Calculated properties

compound; space group; system; method; remark; result
ZnNbF6; P21/c; -; r2SCAN+rVV10; -; heat of formation -3.0 eV atom⁻¹
O8SiV6; P6_3mc, No. 186; -; HSE06; -; magnetic moment per atom 0.0 Bohr magnetons per atom
CrMoO3; R3c; start: HSE06; G0W0@HSE06; -; "HSE06+G0W0 band gap 2.61 eV; minimum spin-conserving direct band gap (HSE06+G0W0) 3.61 eV; spin splitting of the conduction band edge (HSE06+G0W0) 0.86 eV; splitting between majority- and minority-spin valence band edges in HSE06-based G0W0 1.76 eV"
FeO4Ta; P-1, No. 2; -; r2SCAN+U+rVV10; -; heat of formation -2.5 eV atom⁻¹
WMn3Al4Si4; P4/nmm; -; r2SCAN; -; "shear modulus of elasticity 143 GPa; Young modulus 341 GPa"
C2TaV2; C2/m, No. 12; -; r2SCAN; -; total density of states (TDOS) at E_F 0.418 per eV per atom
BaMgMoO5; P-1, No. 2; -; PET-MAD, harmonic, on a structure that the potential relaxed and DFT didn't; -; "frequency of the softest zone-centre optic mode with a machine-learning interatomic potential (negative when imaginary) 19 cm^-1; ω_max(Γ) (MLIP, no LO-TO splitting) 894 cm^-1; lowest vibrational wavenumber among modes that double the unit cell (machine-learned force field, negative when imaginary) 8 cm^-1; most negative phonon frequency (MLIP, 0 if no imaginary modes) 0 cm^-1; phonon ω_max (MLIP) 896 cm^-1; mean phonon frequency ⟨ω⟩ (MLIP) 346 cm^-1"
Te4VZr; I4/mmm, No. 139; -; r2SCAN+rVV10; the magnetic order is undecided; "maximum on-site magnetic moment 2.37 μB; saturation magnetization 0.02 T; abs(P(E_F)) 33 %; energy advantage of parallel spin alignment over the best alternative arrangement -192 meV per magnetic atom"
Al2FeNiS5; C2/m, No. 12; -; r2SCAN+rVV10; the magnetic order is undecided; magnetic moment per atom 0.3 Bohr magnetons per atom
N2SnSr; R-3m, No. 166; -; r2SCAN; -; magnetic moment per atom 0.0 Bohr magnetons per atom
CdCo2NbP3; Pmm2, No. 25; -; r2SCAN+rVV10; -; magnetic moment per atom 0.0 Bohr magnetons per atom
NiPtS2; P4_1, No. 76; -; r2SCAN+rVV10; -; average volume per atom 16 Å³ per atom
Ga2S5Si; Pc, No. 7; -; r2SCAN+rVV10; -; calculated energy band gap 2.3 eV
Ba3Fe2B4C4AsP; Aea2; -; r2SCAN; -; magnetic moment per atom 0.0 Bohr magnetons per atom
Al3Cu4FeO8; P2/m, No. 10; -; r2SCAN+U; -; average volume per atom 10 Å³ per atom
ZrNbO3N; P21; -; r2SCAN; -; magnetic moment per atom 0.0 Bohr magnetons per atom